Simulation summary

When FeIr3Rh (Cm) is calculated with DFT (PBEsol) (remark: not the ground state), the enthalpy of mixing ΔH_mix from the I4/m end members FeIr4 and FeRh4 is -11.66 meV atom⁻¹, the Hill-averaged Poisson ratio is 0.252, the longitudinal acoustic velocity (polycrystalline average) is 5.499 km/s, the speed of sound (shear waves, polycrystal) is 3.167 km/s and the Debye temperature ΘD from the average sound velocity is 440.7 K.